DFT results

Within r2SCAN, the (001) surface of LaOs2Ge2 [I4/mmm] is found to have an electron work function of 2.31 eV.
Within r2SCAN, a (131) slab of zirconium selenide Zr2Se3 [C2/m, #12] is found to have an electron work function of 3.88 eV.
A (114) slab of CaRh2Ga2 intermetallic [I4/mmm, #139] was studied in r2SCAN, where its electron work function equals 3.43 eV.
Within r2SCAN+rVV10, a (112) slab of YAu2 intermetallic [I4/mmm, #139] is found to have an electron work function of 3.31 eV.
A (100) slab of cobalt rhodium sulfide CoRh2S4 [C2/m, #12] (spin polarization neglected) was studied in r2SCAN+rVV10, where its electron work function equals 5.73 eV.
A (20-27) slab of molybdenum technetium carbide Mo2Tc2C3 [P6_3/mmc, #194] was studied in PBEsol, where its electron work function equals 4.47 eV.
A (001) slab of scandium telluride ScTe2 [C2/m, #12] was studied in rev-vdW-DF2, where its electron work function equals 5.33 eV.
A (11-2) slab of scandium hafnium nitride ScHf5N4 [C2/m, #12] was studied in r2SCAN, where its electron work function equals 3.23 eV.
Within r2SCAN, a (041) slab of Ba3NiZn2 intermetallic [Cmcm, #63] (spin polarization neglected) is found to have an electron work function of 2.43 eV.
A (110) slab of iron tin boride Fe4Sn2B [I4/mcm, #140] was studied in r2SCAN, where its electron work function equals 4.71 eV.
Within r2SCAN, a (20-23) slab of tantalum mononitride [P6_3/mmc, #194] is found to have an electron work function of 3.78 eV. Experimentally, TaN (phase not stated) has a work function of 4.3 eV (film, approximate, gate metal).
Within r2SCAN, a (010) slab of yttrium thorium silicide YThSi2 [P2_1/m, #11] is found to have an electron work function of 3.08 eV.
A (111) slab of barium nickel arsenide BaNiAs2 [Cmcm, #63] (spin polarization neglected) was studied in r2SCAN, where its electron work function equals 3.61 eV.
Within r2SCAN, the (100) surface of Ti3NbGaGe7 [C2] is found to have an electron work function of 4.31 eV.
The (113) surface of Cu2Te3 [C2/m] was studied in r2SCAN+rVV10, where its electron work function equals 4.97 eV.
Within r2SCAN, a (310) slab of antiperovskite Fe3InN is found to have an electron work function of 4.26 eV.
A (10-14) slab of KBa2SrRu2O9 [P6_3/mmc, #194] was studied in r2SCAN, where its electron work function equals 3.39 eV.
Within r2SCAN+rVV10, a (01-13) slab of zirconium carbide Zr3C [P-3m1, #164] is found to have an electron work function of 3.52 eV.
Within LDA, a (013) slab of niobium nitride Nb2N3 [Pnma, #62] is found to have an electron work function of 4.72 eV.
Within PBEsol, a (105) slab of yttrium nickel phosphide YNi3P3 [I4/mmm, #139] (spin polarization neglected) is found to have an electron work function of 4.50 eV.
Within r2SCAN, a (0001) slab of Zr3B4Bi2 [P-6m2, #187] is found to have an electron work function of 4.02 eV.
A (104) slab of lanthanum nickel germanide LaNi3Ge3 [P4/nmm, #129] (spin polarization neglected) was studied in r2SCAN, where its electron work function equals 4.09 eV.
A (20-21) slab of AcCo2Al9 intermetallic [P6/mmm, #191] (spin polarization neglected) was studied in r2SCAN, where its electron work function equals 4.22 eV.
The (211) surface of HfV26 [Im-3m] was studied in r2SCAN, where its electron work function equals 3.96 eV.
Within r2SCAN, the (10-11) surface of AcGe3 [P63/mmc] is found to have an electron work function of 3.86 eV.
A (10-11) slab of erbium aluminum germanide ErAl3Ge3 [R-3, #148] was studied in r2SCAN, where its electron work function equals 4.30 eV.
Within r2SCAN, a (112) slab of ScNb2Os4Al intermetallic [P4/mmm, #123] is found to have an electron work function of 4.44 eV.
Within r2SCAN, a (0001) slab of nickel cobalt telluride Ni3CoTe8 [P-3m1, #164] (spin polarization neglected) is found to have an electron work function of 4.67 eV.
Within r2SCAN, a (0001) slab of zirconium bismuth nitride Zr3Bi2N2 [R-3m, #166] is found to have an electron work function of 4.02 eV.
Within r2SCAN, a (201) slab of Pt2AuAl intermetallic [P4/mbm, #127] is found to have an electron work function of 5.26 eV.
The (210) surface of TcSi [Pm-3m] was studied in r2SCAN, where its electron work function equals 4.64 eV.
Within r2SCAN, a (111) slab of Fe8Ga intermetallic [C2/m, #12] is found to have an electron work function of 4.06 eV.